La2ZnGe3 (Pmm2) by r²SCAN → ρλ product along the least favorable axis 39.7 ×10⁻¹⁶ Ω m²
Cs2RaP2O6 (R-3m) by r2SCAN shifted to the HSE06 gap → direct absorption edge (α = 1 μm⁻¹) 6.31 eV, calculated excess of the optical onset over the energy gap 0.55 eV, direct absorption edge (α = 10 μm⁻¹) 6.73 eV, direct-transition absorption coefficient α(589 nm) 0.00 per μm, η_max of an ideal 0.5 μm thick solar cell (direct transitions only) 0.0 %